Computed values

| crystal | functional | remark | result |
|---|---|---|---|
| Ir (111) on monazite-type LaPO4 (001) | r2SCAN+rVV10 | this method failed a lab check: a work of adhesion's change between two substrates | ideal work of separation 0.930 J/m²; work of adhesion W_ad (at most 2γ_metal) 0.926 J/m²; contact angle (CA) 133 degrees |
| hexagonal NiSb (10-10)/rhombohedral NaNO3 (10-14) interface | r2SCAN+rVV10 | - | shortest film–substrate distance 3.26 Å; interface dipole (ID) -0.00375 eV |
| body-centered cubic Nb (110)/hexagonal SrAgP (10-10) interface | r2SCAN+rVV10 | this method failed a lab check: work of separation | ideal work of separation 2.20 J/m² |
| body-centered cubic Nb (100)/cubic BaZrO3 (100) interface, fit 2 | r2SCAN+rVV10 with HSE06 band edges | this method failed a lab check: a barrier's change between two metals on one substrate | φ_Bn 0.880 eV; φ_Bp 3.80 eV |